| crystal | system | theory | remark | stacking energy (enthalpy) relative to AbA BcB [meV per unit cell] | vertical distance between the nearest atomic planes of adjacent layers [Å] |
|---|---|---|---|---|---|
| parallel bilayer of H-MoTe2 in AbA AbA stacking | under a normal load of 2 GPa, stacking sequence read from the bottom, uppercase = anion | r2SCAN+rVV10 | not checked against measurements | 173.34 | 3.954 |
| 0°-aligned MoSe$_{2}$ homobilayer with a lateral offset midway between those of AbA BcB and AbA CaC stacking | under a normal load of 0.5 GPa, stacking sequence read from the bottom, uppercase = anion | rev-vdW-DF2 | not checked against measurements; sensitive to the choice of valence shells | 20.86 | 3.207 |